First-principles data

When SiO adsorbed on the Si-terminated Mo3Si(110) surface pre-covered by 11.8 O nm⁻² (surface cell area 1.35 nm²) is calculated with rev-vdW-DF2 (remark: this method missed its lab check on clean surfaces; the surface itself rearranges; the layer rearranges into a higher form than its reference, and a lower one may exist; the layer has a lower arrangement that the search missed), the adsorption energy E_ads (negative = bound) is -2.20 eV and the change in adsorption energy relative to the clean surface (positive = weaker binding) is 0.50 eV.
We ran rev-vdW-DF2 on dissociation of adsorbed SiH2Cl2 into SiH2Cl* and Cl* on the Ni/Si-terminated (111) surface of NiSi at a Cl precoverage of 6.9 nm⁻² (surface cell area 1.16 nm²) (remark: this method missed its lab check on clean surfaces' barriers) and found that its activation barrier relative to the adsorbed reactant is 1.25 eV and its transition-state level on the energy profile, with the gas-phase reactant as zero is 0.88 eV.
When a C atom (bonded to 3 H and C; one of 4 alike) of intact adsorbed Zr(NEtMe)4 on bare Si(100) p(2×2) surface with tilted dimers (at a coverage of 0.42/nm²) is calculated with r²SCAN ΔSCF on r²SCAN+rVV10 geometries (remark: its lab check passed, but had no case like this; partly dissociated, with a bond stretched by over 18%), the BE(C 1s) relative to E_vac of the surface prior to adsorption (single-line experimental calibration) is 290.28 eV.
We ran PBEsol on tetragonal (P42/nmc) HfO2 with Y on 6.25% of the cation sites and compensating vacancies on 1.56% of the O sites, with the dopants filling adjacent cation planes in turn, normal to the polar phase's c axis (stress-free, Hf30Y2O63 cell) (remark: the same calculation in r2SCAN+rVV10 missed its lab check) and found that its ΔE vs. Pca2_1 is 36.2 meV per formula unit.
We ran optB88-vdW on rev-vdW-DF2 geometries on an ordered monolayer of the alkyne C8H6 (R-C≡CH → RCC* + ½ H2, R = phenyl) on bare Ni(111) (3.85 molecules per nm², 2 per cell) (remark: not checked against measurements; noisy by about 0.05 eV) and found that its work function Φ of the uncoated substrate is 5.38 eV.
When the reaction RhF6* → RhF5* + F* on Rh(111) precovered with 9.9 O per nm² (1.01 nm² cell) is calculated with rev-vdW-DF2 (remark: this method missed its lab check on clean surfaces' barriers; the barrier may be too high, as the path starts above the reactants' lowest state; the layer rearranges into a higher form than its reference, and a lower one may exist; the search may have missed a lower arrangement of the layer; no saddle was found on the path; it binds differently on the clean surface), the E_top − E_top(clean surface) for the proposed reaction path, both vs. gas phase is 2.70 eV.
When magnesium at the coincidence interface of rhodium (111) with silicon-terminated 3C-SiC(111) (Γ = 1/0.75 atoms/nm², 4:3 interface supercell, twisted by 30°, SiC lattice strained 0.7% and 0.7%) is calculated with PBEsol (remark: the same calculation in r2SCAN missed its lab check; an idealized interface, with no sites tried inside the SiC; the conductor would break within itself first; includes a transfer of charge that parted faces wouldn't have), the change in Griffith work of interfacial separation per solute atom (Rice-Wang, negative if embrittling), solute on the SiC fracture surface is -0.46 eV.
When Ga on Si's site next to Ge on Si's site in alpha-quartz SiO2 (P3221) (charge 0, spin 1/2, about C1 symmetry, nucleus: Si with 4 O at 1.60 to 1.62 Å, 3.97 Å from the atom with the most spin) is calculated with r²SCAN on HSE06 geometries (remark: HSE06, which gave the structure, may spread the hole too far), the spin density integrated over the atom's Voronoi cell is -0.001 electrons.
When an excess nitrogen atom in a-Ir45Ta55 (one supercell, lowest-energy site, neighbors Ta 2.07, Ta 2.08, Ta 2.16, Ta 2.21, Ta 2.29, Ta 2.42 Å) is calculated with r2SCAN (remark: a learned potential made the glass), the partial charge on nitrogen from Bader analysis is -1.76 e, the approximate volume change per added N atom is 5.2 Å3 and the Δr_max over all host atoms (found for Ir) is 0.48 Å.
We ran one-shot HSE06 on r²SCAN+rVV10 orbitals and geometries on an M-phase (P21/c) ZrO2 (-111) film with 6 layers of metal ions and vacuum on both sides (2 H2O adsorbed on each face and 1 Sr for Zr with 1 V_O, all per 44 Å² cell, dopants mid-slab) (remark: not checked against measurements; sensitive to the arrangement of H; the k-mesh can miss a band edge) and found that its ionisation energy on the higher-vacuum-level side is 7.39 eV, its ionisation potential referenced to the lower of the two faces' vacuum levels is 7.34 eV, its electron affinity χ on the side with the higher vacuum level is 2.22 eV, its electron affinity χ at the face with the lower vacuum level is 2.16 eV and its calculated band gap (counting any surface states) is 5.18 eV.
When randomly placed Sb atoms on Si sites in CoSi2 (Fm-3m) (12.1 per 100 lattice sites, or 18% of the Si sites) is calculated with PBEsol, the density of states at the Fermi level is 0.29 states/(eV atom).
When P42/nmc tetragonal HfO2 containing 3.12% silicon and 3.12% tin on the metal sites (unstressed, disorder represented by a single Hf30SiSnO64 quasirandom cell) is calculated with LDA (remark: the same calculation in r2SCAN+rVV10 missed its lab check; the tetragonal cell is distorted, and is tetragonal only on average), the ΔE vs. Pca2_1 is 16.1 meV per formula unit.
When a Si atom (bonded to 1 H at 1.48 Å and 3 Si at 2.34 to 2.35 Å; bonded to the added H; 5.0 Å into the Si from the interface) at a Si vacancy with added 4 H (charge 0; 3.4 Å into the Si from the interface) in a stack of SiO2 on (001) silicon (model 3) is calculated with HSE06 (remark: one small model of the interface), the ground-state intrinsic atomic orbital charge q_IAO of Si is 0.10 e.
When ZrCl4* on Al-terminated D0₂₃ (tI16) ZrAl3(110) is calculated with detailed balance with unit sticking on r²SCAN+rVV10//rev-vdW-DF2 (remark: the same calculation in rev-vdW-DF2 missed its lab check on binding energies), the lg(k_des/s⁻¹) at T = 200 °C is -9.4, the lg(k_des/s⁻¹) at T = 300 °C is -4.8 and the lg(k_des/s⁻¹) at T = 400 °C is -1.6.
When a complex of vanadium replacing Si and a C-on-Si antisite defect in 4H-SiC (4H polytype, charge -1, spin 1, on the quasi-cubic site of Si and the quasi-cubic site of Si, about C1 symmetry, nucleus: Si with 4 C at 1.85 to 1.91 Å, 3.06 Å from the atom with the most spin) is calculated with PBEsol on HSE06 geometries (remark: the isotropic part lacks core polarization), the isotropic part of the ²⁹Si hyperfine tensor is -25.1 MHz and the axial component b of the ²⁹Si hyperfine tensor (A∥ = a + 2b) is -0.63 MHz.
When oxygen vacancy in amorphous indium–tin–zinc oxide (In:Sn:Zn atomic ratio 3:1:2) (averaged over sites) is calculated with r2SCAN (remark: a learned potential made the glass; not checked against measurements; the RPA puts such levels lower in energy; some of its traps are shallow in r2SCAN, and may ionise in a larger cell; leaves out sites that trap nothing; at some sites another trap is over 1 eV lower), the (0/2+) level's depth below the conduction band minimum is -0.67 eV, the E_CBM − ε(+2/0), with any energy-lowering hop made in each charge state is -0.73 eV and the +2/0 thermodynamic charge-state transition level below the conduction band minimum, one site for both charges is -0.39 eV.